Simulation summary

rev-vdW-DF2 predicts that the loss of one I atom from adsorbed SiFI2 to the Co/Si-terminated CoSi(100) surface, leaving SiFI* and I* has a silicon-iodine distance in the activated complex (bond being broken) of 4.41 Å, an imaginary frequency of the transition state (magnitude, rigid slab) of 19 cm⁻¹, a net Bader charge of the adsorbate at the transition state of -0.13 e and a ZPE correction to Ea,fwd of -0.01 eV.
rev-vdW-DF2 gives SiN(C(CH3)(NCH3))(CH3)* + I* formation from SiIN(C(CH3)(NCH3))(CH3)* on (111)-oriented, Ni/Si-terminated NiSi (remark: the surface itself rearranges) a silicon-iodine distance in the activated complex (bond being broken) of 2.79 Å, an imaginary frequency of the transition state (magnitude, rigid slab) of 29 cm⁻¹, a net Bader charge of the adsorbate at the transition state of -0.42 e and a ZPE correction to Ea,fwd of 0.00 eV.
rev-vdW-DF2 gives the bond scission step SiI2N(C(CH3)(NCH3))(CH3)* → SiIN(C(CH3)(NCH3))(CH3)* + I* on the Si termination of CoSi2(111) a silicon-iodine distance in the activated complex (bond being broken) of 2.74 Å, an imaginary frequency of the transition state (magnitude, rigid slab) of 33 cm⁻¹, a net Bader charge of the adsorbate at the transition state of -0.29 e and a ZPE correction to Ea,fwd of -0.01 eV.
rev-vdW-DF2 predicts that the reaction SiFI2(a) → SiFI(a) + I(a) on PtSi(011), Si termination, b < a < c axis convention (remark: the saddle has no imaginary mode on a rigid slab) has a silicon-iodine distance in the activated complex (bond being broken) of 2.83 Å, a net Bader charge of the adsorbate at the transition state of 0.02 e and a ZPE correction to Ea,fwd of -0.02 eV.